Relaxed structures from a DFT study of S on P's site at the In core of the 90° Shockley partial in InP (F-43m)

They can include metastable forms and reference structures, such as a clean host or a free molecule. Learned potentials proposed many of the starting structures, and made any amorphous part.

The defect in the dipole's cell (In288P287S, charge -1), relaxed in r2SCAN:
576
Lattice="20.4103 -20.5032 0.021 22.9027 20.5032 -0.0398 0 0 16.707" pbc="T T T"
P 21.219 -17.519 0.016
In 23.612 -16.656 0.015
P 16.277 -14.091 0.015
In 18.695 -13.241 0.013
P 11.414 -10.664 0.026
P 18.673 -10.677 0.008
In 13.837 -9.797 0.007
In 21.088 -9.826 0.005
P 21.135 -7.265 0.004
P 28.3 -7.274 -0.002
In 8.944 -6.376 0.014
In 16.332 -6.399 0.002
In 23.547 -6.403 -0.001
In 30.7 -6.433 0.013
P 30.769 -3.877 -0.006
P 37.684 -3.919 -0.006
P 8.843 -3.818 0.009
In 3.958 -2.98 0.01
In 18.931 -2.988 0
P 19.355 -0.452 -0.004
In 1.117 0.43 0.018
In 8.166 0.416 0.025
P 36.875 2.936 0
P 22.074 2.99 -0.013
In 39.283 3.847 -0.018
In 17.392 3.912 -0.009
In 24.497 3.863 -0.017
P 17.445 6.45 0
P 24.601 6.419 -0.01
P 31.883 6.36 0.032
In 34.305 7.249 -0.003
In 19.839 7.29 -0.009
In 27.026 7.262 -0.005
P 12.649 9.795 -0.019
P 19.841 9.837 -0.002
P 27.052 9.826 -0.008
In 15.044 10.635 0.022
In 22.238 10.695 -0.012
In 29.471 10.682 0.005
P 22.181 13.25 -0.015
P 29.435 13.247 -0.015
In 17.386 14.041 -0.009
In 24.583 14.104 -0.02
P 24.454 16.659 -0.031
In 19.629 17.501 -0.027
P 3.542 -0.442 0.074
In 31.88 3.772 0.093
P 15.003 13.177 0.07
In 33.167 -3.057 0.239
In 14.628 0.608 0.182
P 33.917 -0.616 0.85
In 12.107 0.653 1.336
P 35.993 -0.604 1.791
P 12.745 -3.69 1.934
In 12.665 -6.294 2.039
P 30.031 -0.493 1.988
In 25.386 0.441 1.989
P 11.427 3.027 2.033
In 6.757 3.892 2.04
In 13.782 3.961 2.036
In 9.066 7.279 2.034
P 17.62 -17.508 2.103
In 20.026 -16.65 2.104
P 19.911 -14.094 2.099
P 27.086 -14.067 2.074
In 15.024 -13.269 2.105
In 22.315 -13.242 2.096
P 15.034 -10.683 2.098
P 22.285 -10.685 2.091
P 29.452 -10.686 2.077
In 31.861 -9.893 2.084
In 10.213 -9.765 2.117
In 17.461 -9.828 2.099
In 24.685 -9.824 2.09
P 31.846 -7.361 2.083
P 17.516 -7.258 2.102
P 24.72 -7.27 2.086
P 10.227 -7.171 2.104
In 19.945 -6.409 2.094
In 27.122 -6.422 2.081
P 27.223 -3.867 2.07
P 5.215 -3.82 2.11
P 20.098 -3.847 2.098
In 36.516 -3.107 2.101
In 22.526 -2.97 2.078
In 29.621 -3.029 2.078
In 7.63 -2.923 2.125
In 15.286 -2.947 2.07
P 15.903 -0.453 2.128
P 22.938 -0.43 2.061
In 4.772 0.435 2.138
In 18.289 0.433 2.114
In 40.846 0.443 2.062
P 4.394 2.98 2.079
P 18.509 2.986 2.082
P 25.711 2.989 2.058
In 35.543 3.709 2.09
In 28.174 3.816 2.064
In 20.909 3.858 2.081
P 35.507 6.317 2.072
P 21.006 6.414 2.082
P 28.245 6.389 2.077
P 13.842 6.485 2.078
In 30.68 7.238 2.124
In 16.251 7.272 2.088
In 23.411 7.28 2.081
P 16.245 9.812 2.107
P 23.436 9.839 2.08
P 30.704 9.825 2.093
In 18.635 10.672 2.088
In 25.847 10.696 2.079
P 18.581 13.22 2.089
P 25.808 13.258 2.073
In 20.966 14.091 2.075
In 28.221 14.122 2.076
P 20.834 16.643 2.061
In 23.218 17.512 2.055
P 22.848 20.059 2.057
In 34.228 -6.524 2.204
P 7.228 -0.386 2.236
P 33.036 2.873 2.228
P 34.167 -3.996 2.357
In 32.366 0.383 2.619
S 12.363 -0.438 3.858
In 28.834 0.418 4.035
In 37.115 0.416 4.002
P 30.641 -4.066 4.149
In 11.604 -2.981 4.101
P 26.439 -0.442 4.129
P 39.599 -0.438 4.096
P 14.92 3.018 4.121
P 7.89 3.09 4.15
In 39.281 3.836 4.146
In 10.272 3.94 4.137
P 10.263 6.474 4.124
P 24.435 16.648 4.147
In 19.638 17.529 4.143
P 21.227 -17.519 4.191
In 23.622 -16.659 4.191
P 16.275 -14.102 4.187
P 23.506 -14.106 4.184
In 25.9 -13.252 4.177
In 18.693 -13.249 4.185
P 11.418 -10.677 4.197
P 18.676 -10.686 4.182
P 25.856 -10.702 4.176
In 28.253 -9.872 4.169
In 13.829 -9.771 4.176
In 21.089 -9.834 4.18
P 21.139 -7.274 4.177
P 28.25 -7.334 4.17
P 13.857 -7.177 4.155
In 30.663 -6.583 4.176
In 16.312 -6.375 4.187
In 23.546 -6.405 4.172
In 9.021 -6.252 4.196
P 23.684 -3.85 4.165
P 37.7 -3.896 4.202
P 16.436 -3.807 4.196
P 9.039 -3.63 4.199
In 3.931 -2.989 4.189
In 18.907 -2.969 4.18
In 26.093 -2.987 4.157
P 3.541 -0.446 4.183
P 19.352 -0.435 4.241
In 1.131 0.432 4.165
In 21.789 0.438 4.176
In 14.795 0.473 4.195
P 29.359 2.943 4.176
P 22.088 2.988 4.163
P 36.853 2.968 4.164
In 17.331 3.848 4.162
In 24.513 3.854 4.151
P 17.411 6.4 4.177
P 24.618 6.418 4.161
P 31.878 6.352 4.233
In 34.308 7.231 4.165
In 12.657 7.295 4.169
In 19.81 7.259 4.169
In 27.04 7.278 4.16
P 12.643 9.828 4.171
P 19.827 9.812 4.172
P 27.079 9.85 4.162
In 15.052 10.623 4.204
In 22.224 10.681 4.168
In 29.501 10.729 4.173
P 15.023 13.155 4.248
P 22.171 13.237 4.164
P 29.502 13.316 4.16
In 17.387 14.058 4.183
In 24.572 14.094 4.159
In 8.349 0.57 4.344
In 31.861 3.763 4.312
In 32.936 -3.109 4.434
P 32.247 -0.637 5.083
In 10.801 0.582 5.679
P 30.172 -0.638 5.948
In 29.582 -3.127 6.224
P 36.129 -0.484 6.153
In 40.835 0.432 6.177
In 25.353 0.456 6.244
P 11.457 3.015 6.182
P 25.692 3.001 6.249
In 20.897 3.844 6.247
In 13.835 3.877 6.247
In 28.139 3.852 6.238
P 13.839 6.423 6.242
In 9.069 7.275 6.226
In 23.409 7.267 6.247
P 25.8 13.243 6.244
In 28.212 14.104 6.244
P 20.835 16.654 6.235
In 23.221 17.524 6.236
P 22.869 20.073 6.216
P 17.603 -17.516 6.277
In 20.015 -16.662 6.279
P 19.902 -14.103 6.277
P 27.087 -14.073 6.276
In 22.308 -13.252 6.274
In 15.065 -13.227 6.275
P 15.049 -10.654 6.261
P 22.277 -10.693 6.271
P 29.453 -10.686 6.26
In 31.855 -9.872 6.284
In 10.215 -9.771 6.284
In 17.476 -9.819 6.269
In 24.676 -9.833 6.262
P 17.528 -7.257 6.261
P 24.706 -7.28 6.263
P 31.844 -7.338 6.288
P 10.227 -7.176 6.282
In 27.11 -6.453 6.261
In 19.954 -6.408 6.264
In 12.664 -6.302 6.265
P 20.104 -3.852 6.258
P 27.187 -3.902 6.256
P 5.197 -3.844 6.267
P 12.738 -3.697 6.282
In 22.529 -2.98 6.256
In 36.495 -3.026 6.271
In 7.6 -2.921 6.281
In 15.254 -2.914 6.298
P 7.012 -0.427 6.305
P 22.942 -0.441 6.259
In 4.632 0.427 6.298
In 18.114 0.438 6.31
P 4.385 2.983 6.263
P 18.484 2.98 6.256
In 35.632 3.836 6.283
In 6.757 3.882 6.264
P 21.001 6.403 6.255
P 28.234 6.416 6.257
P 35.553 6.403 6.258
In 16.237 7.255 6.27
In 30.669 7.262 6.299
P 16.243 9.798 6.29
P 23.434 9.827 6.252
P 30.699 9.842 6.268
In 18.635 10.659 6.262
In 25.845 10.682 6.25
P 18.588 13.207 6.262
In 20.968 14.098 6.251
In 34.236 -6.516 6.351
P 34.18 -3.982 6.446
P 15.632 -0.371 6.42
P 33.213 2.936 6.407
In 33.804 0.44 6.804
P 10.587 -0.446 8.052
In 29.113 0.428 8.166
In 37.341 0.391 8.211
In 25.895 -13.207 8.349
In 28.276 -9.826 8.346
P 13.889 -7.222 8.33
P 30.763 -3.883 8.348
P 37.682 -3.918 8.35
P 16.479 -3.839 8.347
P 23.689 -3.844 8.348
In 26.098 -2.963 8.338
In 11.259 -2.916 8.286
P 19.353 -0.452 8.341
P 26.619 -0.437 8.262
P 39.744 -0.448 8.303
In 21.763 0.442 8.326
P 7.941 2.981 8.329
P 22.073 2.989 8.34
P 29.392 2.973 8.303
P 15.014 3.11 8.346
In 39.284 3.847 8.336
In 10.302 3.885 8.285
In 24.496 3.863 8.336
P 10.262 6.43 8.301
P 24.601 6.419 8.343
In 34.305 7.247 8.35
In 12.658 7.257 8.331
In 19.839 7.29 8.346
In 27.025 7.263 8.349
P 12.65 9.794 8.336
P 27.052 9.827 8.345
In 22.239 10.696 8.342
P 29.435 13.248 8.341
P 22.183 13.251 8.338
In 17.385 14.042 8.345
In 24.585 14.105 8.334
P 24.456 16.661 8.322
In 19.628 17.501 8.327
P 21.222 -17.52 8.368
In 23.614 -16.657 8.369
P 16.277 -14.091 8.369
P 23.512 -14.099 8.361
In 18.695 -13.242 8.367
P 11.414 -10.665 8.379
P 18.673 -10.678 8.363
P 25.872 -10.66 8.351
In 13.837 -9.8 8.355
In 21.087 -9.827 8.36
P 21.135 -7.266 8.358
P 28.298 -7.276 8.351
In 8.944 -6.374 8.375
In 16.331 -6.396 8.352
In 23.545 -6.403 8.354
In 30.698 -6.437 8.366
P 8.845 -3.817 8.374
In 3.961 -2.979 8.368
In 18.929 -2.988 8.351
P 3.555 -0.439 8.424
In 1.127 0.429 8.368
In 8.19 0.409 8.391
P 36.876 2.936 8.353
In 31.877 3.772 8.446
In 17.389 3.91 8.353
P 17.446 6.448 8.356
P 31.881 6.36 8.385
P 19.842 9.837 8.352
In 15.044 10.636 8.378
In 29.471 10.682 8.359
P 15.003 13.177 8.425
In 33.158 -3.058 8.589
In 14.537 0.605 8.568
P 33.906 -0.621 9.199
In 12.059 0.6 9.844
P 35.987 -0.597 10.149
P 12.751 -3.722 10.29
P 30.021 -0.494 10.339
In 25.377 0.441 10.343
P 27.087 -14.062 10.423
In 22.316 -13.243 10.449
P 15.032 -10.683 10.45
P 22.285 -10.686 10.445
P 29.453 -10.687 10.428
In 31.861 -9.893 10.439
In 24.685 -9.824 10.443
P 31.847 -7.361 10.437
P 24.719 -7.271 10.44
In 19.941 -6.407 10.447
In 27.12 -6.424 10.435
In 12.666 -6.304 10.39
P 27.22 -3.869 10.424
In 22.521 -2.97 10.432
In 29.618 -3.032 10.43
In 15.277 -2.928 10.416
P 22.931 -0.43 10.411
In 40.851 0.444 10.413
P 4.396 2.978 10.43
P 11.431 3.04 10.381
P 18.513 2.984 10.437
P 25.709 2.989 10.412
In 35.545 3.707 10.445
In 28.171 3.817 10.417
In 6.757 3.897 10.391
In 13.791 3.95 10.407
In 20.908 3.858 10.435
P 35.506 6.316 10.426
P 21.008 6.414 10.436
P 28.243 6.39 10.43
P 13.846 6.479 10.436
In 9.07 7.276 10.384
In 16.251 7.271 10.445
In 23.411 7.281 10.434
P 23.437 9.84 10.433
P 30.703 9.823 10.447
In 18.636 10.672 10.442
In 25.848 10.698 10.433
P 18.582 13.221 10.442
P 25.81 13.259 10.427
In 20.968 14.091 10.428
In 28.224 14.126 10.434
P 20.836 16.643 10.413
In 23.219 17.512 10.407
P 22.853 20.059 10.405
P 17.621 -17.507 10.457
In 20.027 -16.651 10.457
P 19.912 -14.094 10.453
In 15.023 -13.269 10.458
In 10.211 -9.767 10.472
In 17.459 -9.826 10.452
P 17.513 -7.256 10.454
P 10.227 -7.176 10.46
P 5.221 -3.817 10.466
P 20.093 -3.846 10.451
In 36.513 -3.099 10.454
In 7.64 -2.918 10.501
P 15.909 -0.443 10.47
In 4.791 0.434 10.491
In 18.281 0.429 10.461
In 30.679 7.237 10.478
P 16.247 9.812 10.461
In 34.227 -6.52 10.558
P 7.247 -0.377 10.605
P 33.034 2.874 10.582
P 34.165 -3.991 10.709
In 32.352 0.388 10.959
P 12.327 -0.424 12.224
In 37.126 0.416 12.348
In 11.634 -2.887 12.447
P 39.61 -0.438 12.449
In 28.827 0.421 12.383
P 21.228 -17.518 12.543
In 23.624 -16.66 12.542
P 16.275 -14.099 12.541
P 23.508 -14.106 12.537
In 25.901 -13.251 12.528
In 18.693 -13.247 12.538
P 18.675 -10.684 12.535
P 25.856 -10.702 12.529
In 28.254 -9.875 12.522
In 13.829 -9.772 12.531
In 21.088 -9.832 12.533
P 21.137 -7.273 12.53
P 28.25 -7.336 12.523
P 13.857 -7.183 12.51
In 30.662 -6.585 12.529
In 16.307 -6.369 12.539
In 23.544 -6.405 12.525
In 9.024 -6.241 12.55
P 30.64 -4.068 12.501
P 16.427 -3.804 12.546
P 23.681 -3.85 12.519
In 3.931 -2.99 12.541
In 18.896 -2.969 12.533
In 26.09 -2.987 12.511
P 3.542 -0.446 12.53
P 26.433 -0.441 12.482
In 1.134 0.433 12.515
In 14.721 0.406 12.545
In 21.789 0.438 12.529
P 29.357 2.944 12.528
P 14.931 2.975 12.476
P 22.09 2.988 12.517
P 36.855 2.968 12.518
P 7.879 3.104 12.502
In 17.32 3.838 12.515
In 39.281 3.838 12.499
In 10.268 3.942 12.48
In 24.513 3.855 12.504
P 17.413 6.393 12.53
P 24.618 6.419 12.515
P 10.262 6.479 12.478
In 34.307 7.23 12.519
In 12.657 7.295 12.523
In 19.809 7.256 12.523
In 27.04 7.279 12.514
P 12.644 9.829 12.524
P 19.828 9.81 12.526
P 27.079 9.85 12.516
In 22.224 10.681 12.521
In 29.501 10.731 12.527
P 22.171 13.237 12.517
P 29.506 13.315 12.514
In 17.389 14.06 12.535
In 24.572 14.094 12.512
P 24.434 16.648 12.5
In 19.642 17.529 12.496
P 11.417 -10.68 12.55
P 37.702 -3.894 12.551
P 9.063 -3.632 12.556
P 19.359 -0.438 12.586
P 31.877 6.351 12.586
In 15.053 10.625 12.556
P 15.024 13.158 12.601
In 8.355 0.588 12.737
In 31.861 3.763 12.666
In 32.934 -3.114 12.79
P 32.249 -0.637 13.427
In 10.838 0.589 14.005
P 30.174 -0.638 14.288
P 36.138 -0.484 14.501
In 40.841 0.433 14.53
P 11.438 3.031 14.543
P 17.604 -17.515 14.63
In 20.015 -16.661 14.631
P 19.903 -14.101 14.629
P 27.084 -14.066 14.632
In 22.309 -13.251 14.626
In 15.065 -13.225 14.63
P 15.048 -10.651 14.618
P 22.277 -10.692 14.624
P 29.453 -10.685 14.615
In 31.855 -9.87 14.636
In 10.214 -9.772 14.636
In 17.474 -9.816 14.622
In 24.677 -9.833 14.615
P 17.525 -7.254 14.614
P 24.706 -7.28 14.616
P 31.845 -7.335 14.642
P 10.227 -7.181 14.633
In 27.111 -6.453 14.614
In 19.951 -6.407 14.618
In 12.664 -6.305 14.62
P 27.189 -3.902 14.609
P 5.195 -3.847 14.619
P 20.1 -3.85 14.611
P 12.738 -3.717 14.628
In 29.585 -3.127 14.577
In 22.527 -2.978 14.61
In 36.5 -3.025 14.622
In 7.602 -2.926 14.614
P 22.941 -0.44 14.616
In 25.352 0.456 14.6
P 4.381 2.983 14.618
P 18.49 2.98 14.607
P 25.692 3.001 14.603
In 20.899 3.845 14.6
In 35.632 3.836 14.635
In 6.75 3.89 14.613
In 13.824 3.865 14.57
In 28.139 3.851 14.592
P 13.84 6.417 14.593
P 21.003 6.404 14.608
P 28.234 6.415 14.61
P 35.553 6.404 14.612
In 9.069 7.275 14.579
In 16.235 7.253 14.618
In 23.409 7.268 14.601
P 16.243 9.797 14.642
P 23.433 9.827 14.606
P 30.699 9.84 14.621
In 18.634 10.658 14.614
In 25.845 10.681 14.604
P 18.588 13.206 14.614
P 25.799 13.242 14.598
In 20.968 14.097 14.604
In 28.211 14.103 14.594
P 20.835 16.652 14.589
In 23.221 17.523 14.589
P 22.873 20.073 14.568
In 34.237 -6.514 14.703
In 15.244 -2.922 14.655
P 6.986 -0.437 14.663
In 4.617 0.426 14.655
In 18.135 0.436 14.657
In 30.669 7.262 14.653
P 34.184 -3.98 14.8
P 15.675 -0.386 14.76
P 33.214 2.934 14.759
In 33.813 0.437 15.149
P 10.552 -0.448 16.387
In 29.126 0.426 16.521
In 11.254 -2.912 16.604
P 26.627 -0.437 16.612
In 37.344 0.392 16.561
In 10.293 3.892 16.638
P 23.511 -14.098 16.716
In 25.894 -13.206 16.706
P 25.873 -10.659 16.706
In 28.277 -9.824 16.7
P 13.888 -7.218 16.691
P 16.48 -3.841 16.703
P 23.69 -3.843 16.7
In 26.1 -2.962 16.691
P 39.747 -0.447 16.654
In 21.767 0.442 16.686
P 7.933 2.985 16.68
P 29.395 2.972 16.656
P 15.01 3.122 16.688
P 10.26 6.435 16.662
In 12.657 7.259 16.675
